Simulation summary

formula, method, remark, specific resistance [fΩ m²], mean electron reflection probability [%], Landauer conductance per area [×10¹⁵ S/m²]
Σ19 (331) twin boundary in B20 CoSi, PBEsol + Landauer transport, "the same calculation in r2SCAN missed its lab check on pure metals' clean boundaries; sensitive to the cell, as the crystal has few channels; may not be converged; its magnetic state is unsure", 24.5, 65.0, 0.02656